Simulation summary

1. isolated slab with 6 metal-atom layers built from bulk P42/nmc HfO2 in the (101) orientation, indexed on a 3.6 × 3.6 × 5.2 Å cell, bare, doped with 2 In for Hf and 1 O vacancy per 45 Å² cell, dopants in the second cation layer: r2SCAN on r2SCAN+rVV10 geometries (remark: the same calculation in r2SCAN+rVV10 missed its lab check; the doped film is only metastable; the doped film is only metastable with the dopants in the middle) segregation energy from the film's middle (negative if favorable) -0.824 eV per In
2. orthorhombic ordered Hf0.5Zr0.5O2 (Cmmm), Au_Hf defect: DD-RSH-CAM minimum Au–O interatomic distance in charge state -3 2.10 Å, off-centre displacement of the Au atom at charge -3 0.93 Å
3. gas-phase reaction Hf(CH3O)3Cp + Si(OH)(CH3)(OSiH3)2 → Hf(OSi(CH3)(OSiH3)2)(CH3O)2Cp + CH3OH, second reactant: a molecular model of a silanol beside a methyl; surface modeled: a low-k organosilicate: PBE0-D3(BJ)//ωB97X-D3(BJ) (remark: not checked against measurements; the saddle lies below the separated products) 298 K activation enthalpy for the singlet channel measured from the separated-reactant asymptote -48.8 kJ/mol
4. bare InP(110), Si atom (in C3H9Si; bonded to 3 C, and to P of the surface) of the adsorbed product of the step SiMe3(NMe2) → SiMe3* + NMe2*, coverage 0.68 per nm²: HSE06 ΔSCF on r2SCAN+rVV10 geometries (remark: not checked against measurements; the product may have lower forms) Si 2p3/2 XPS chemical shift vs. Si bonded to N and 3 C in gas-phase DMATMS -0.74 eV
5. reaction CuCl* → Cu* + Cl* on Al-terminated θ-CuAl2(001) precovered with 4.1 CH3 per nm², 1.46 nm² cell: harmonic transition-state theory on optB88-vdW//rev-vdW-DF2 (remark: the same calculation in rev-vdW-DF2 missed its lab check on clean surfaces' barriers; the surface itself rearranges; an adsorbed atom has sunk below the surface; no saddle, as the path falls straight to the products) log10(k_rev/s⁻¹) at 300 °C, per site at unit coverages 7.7
6. Cu2O(100) surface bearing 5.6 bridging OH groups per nm², representing the native oxide of copper, reaction Ru(EtCp)2 → C14H17Ru* + H* (by C-H scission; Ru(EtCp)2 = bis(ethylcyclopentadienyl)ruthenium) at a full inhibitor layer of butylphosphonic acid (bound by BuPO3H2 + OH* → PC4H10O3* + H2O; 5.6 per nm²), less one molecule per cell,, 1.43 nm² cell, gas at 10 Pa: transition-state theory on rev-vdW-DF2//r2SCAN+rVV10 (remark: not checked against measurements; a surface atom is drawn up, over an unknown barrier; from a constrained structure, not a true saddle; the reference layer relaxed to a lower form; with estimated vibrations) kB T² d ln k/dT for the reaction from the adsorbed state at 250 °C 3.41 eV, common logarithm of the forward reaction rate coefficient (per second, from the adsorbed state) at 250 °C -18.8, log10 of the reactive sticking coefficient at 250 °C -32.1
7. second transition state in the aqueous cleavage of the Si-Si bond of SiH2(OH)-SiH2SiH3 (a cluster model of silicon) by water, 3 further explicit waters, in pure water, direct path with no adduct; at this point: 2 H transfers: ωB97M-V/SMD//B3LYP-D4 IAO net charge q(Si) of the central atom 1.38 e, partial charge on the leaving silicon from intrinsic atomic orbital analysis -0.16 e
8. a Si vacancy near the interface of SiO2 on Si0.75Ge0.25(001) strained to Si, 3.3 Å into the Si0.75Ge0.25 from interface 2, at a site bonded to 1 Ge + 3 Si: HISS (remark: one site in one model; one charge is only metastable; a nearby site is lower; a lower state of another sort isn't counted; not converged with the cell's size; the same calculation in HSE06 missed its lab check) thermodynamic charge-state transition energy (+1/0) from the valence band top of Si0.75Ge0.25 -0.03 eV
9. 0.25 ML O(hcp)/Ru(0001)-(2×2), Ru atom (bonded to 4 O) of intact adsorbed RuO4, coverage 0.99 per nm²: PBEsol ΔSCF on r2SCAN+rVV10 geometries (remark: its lab check passed, but had no case like this; partly dissociated, with a bond stretched by over 18%; at best metastable, as a reacted form is lower; less sure for a transition metal in a compound) Ru 3d5/2 binding energy (referenced to the Fermi level, calibrated to one measured line) 281.14 eV, Ru 3d5/2 binding energy shift relative to the substrate peak 1.15 eV
10. 4H-carborundum, Cr_Si defect, 4H polytype, charge -1, spin 3/2, on the quasi-cubic site of Si, about Cs symmetry, nucleus: C with 3 Si at 1.85 to 1.86 Å and 1 Cr at 2.02 Å, 2.02 Å from the atom with the most spin: PBEsol on HSE06 geometries A_iso(¹³C) -13.6 MHz, axial component b of the carbon-13 hyperfine tensor (A∥ = a + 2b) 0.55 MHz, N↑ − N↓ in the atom's Voronoi cell -0.006 electrons
11. gaseous S(OH), name: hydroxosulfur: B2GP-PLYP-D3(BJ)//ωB97X-D3(BJ) (remark: not checked against measurements) VIE 9.55 eV, adiabatic ionisation energy 9.35 eV, EA_v 1.26 eV, adiabatic electron affinity (EA_a) 1.52 eV, VDE (anion) 1.70 eV
12. gas-phase dissociation ZrMe(OMe)⁻ → ZrMe + OCH3⁻: ωB97M-V//ωB97X-D3(BJ) (remark: not checked against measurements; a ground state's spin is unsure) dissociation energy at 0 K 4.11 eV
13. Co(cyclo[C(CHCH3)CHCHCHCH])(EtCp) adsorbed on Al/Co-terminated CoAl(110): rev-vdW-DF2 (remark: this method missed its lab check) E_f [reference phases: Co(s), CH4(g), H2(g)] 12.75 eV
14. uncovered (110) face of molybdenum, S atom (in CH3OS; bonded to O and C, and to 2 Mo of the surface) of reacted MeSO3H (split into CH3OS (on Mo), O (on Mo) and OH (on Mo)), coverage 0.89 per nm²: r2SCAN ΔSCF on r2SCAN+rVV10 geometries (remark: not checked against measurements; other products may be lower) core-level S 2p3/2 binding-energy shift (relative to S bonded to 3 O and C in gaseous MeSO3H, after adding the adsorbate-free surface's work function) -5.85 eV, initial-state part of the S 2p3/2 shift (relative to S bonded to 3 O and C in gaseous MeSO3H, after adding the adsorbate-free surface's work function) -2.09 eV, final-state (screening) part of the S 2p3/2 shift (relative to S bonded to 3 O and C in gaseous MeSO3H, after adding the adsorbate-free surface's work function) -3.76 eV
15. gaseous VCl2(OEt), name: dichloro(ethoxo)vanadium: ωB97M-V//ωB97X-D3(BJ) (remark: not checked against measurements) adiabatic ionisation energy 8.57 eV
16. the gas-phase reaction Zn(vinyl)2 → ZnH(vinyl) + C2H2: transition-state theory on r2SCAN-D4//PBE0-D3(BJ) (remark: not checked against measurements) base-10 logarithm of the high-pressure limiting rate constant (in s⁻¹) at 200 °C -11.3, base-10 logarithm of the high-pressure limiting rate constant (in s⁻¹) at 300 °C -7.0, base-10 logarithm of the high-pressure limiting rate constant (in s⁻¹) at 400 °C -3.9
17. wurtzite Al0.67Sc0.33N with compensating vacancies on 2.08% of the cation sites and compensating vacancies on 2.08% of the N sites, stress-free, one quasi-random Al31Sc16N47 cell, uniform polarization reversal through the layered hexagonal structure: HSE06 on r2SCAN+rVV10 geometries calculated bandgap energy (at the transition state) 2.08 eV
18. isolated Ni adatom on an unsupported GaSe monolayer: HSE06 (remark: the defect holds the carrier little better than the perfect sheet does; the same atoms are lower as another defect; such values missed their lab check) ε(-1/-2) − Ev 3.51 eV, Ec − ε(-1/-2) -0.66 eV, ε(-1/-2) vs. vacuum -2.80 eV
19. CO⁺ + ZrCl4 + 2e⁻ fragmentation channel of gas-phase ZrCl4(CO) under electron impact: ωB97M-V//ωB97X-D3(BJ) (remark: not checked against measurements) thermodynamic threshold (T = 0 K) 14.44 eV
20. (0001) surface of β-Si3N4 with 6.0 OH and 6.0 NH groups per square nanometre, reaction O-H* + SiMe3(NMe2) → O-SiMe3* + HNMe2 (SiMe3(NMe2) = (dimethylamino)trimethylsilane), 1.50 nm² cell: r2SCAN+rVV10 (remark: the saddle covers only part of the step; the slab has a lower form) Bader atomic charge of the O atom taking part in the reaction, at the transition state -1.68 e, Bader atomic charge of the H atom taking part in the reaction, at the transition state 0.39 e, Bader atomic charge of the Si atom taking part in the reaction, at the transition state 3.01 e, Bader atomic charge of the N atom taking part in the reaction, at the transition state -1.16 e
21. amorphous Al2O3 film surface with an areal OH density of 7.2/nm², GaCl3 adsorbed, 1.11 nm² cell, gas at 10 Pa: transition-state theory on optB88-vdW//r2SCAN+rVV10 (remark: not checked against measurements; includes a surface proton's move; one patch of a glass that a learned potential made; the slab has a lower form) log10(equilibrium coverage) of the molecularly adsorbed species at 250 °C, as a fraction of sites and with reactions neglected 0.0
22. otherwise H-covered Si(001)-2×1 with rebonded SB steps, reaction CH3* + H* → CH4(g) (recombinative desorption) at the two atoms of the upper terrace's last dimer (Ge-CH3 and Ge-H), 4.73 nm² cell: r2SCAN+rVV10 E_ZPE(TS) − E_ZPE(initial state) -0.10 eV, ZPE correction to the reaction energy, with separated products as the final state 0.01 eV
23. reaction RuO2* → RuO* + O* on Al-terminated RuAl(100) precovered with 20.5 O per nm², 1.07 nm² cell: RPBE//rev-vdW-DF2 (remark: the layer has a lower arrangement that the search missed; the surface itself rearranges; the layer rearranges into a higher form than its reference, and a lower one may exist; may include a further rebuilding of the surface; no saddle, and the path may rise further) energy of the highest point on the proposed path relative to the gas-phase reactant 1.76 eV
24. the aqueous conversion of [Hg(NH2OH)(H2O)5]²⁺ (distorted octahedral, singlet, ligand bound by 1 amine N, protonated at O on N) to [Hg(NH2OH)(H2O)3]²⁺ (tetrahedral, singlet, ligand bound by 1 amine N, protonated at O on N), balanced by liquid water; ligand, in any protonation state: hydroxylamine: PBE0-D3(BJ)/SMD//B3LYP-D4 with no outer waters (remark: not checked against measurements) change in standard Gibbs free energy at 25 °C 5.2 kJ/mol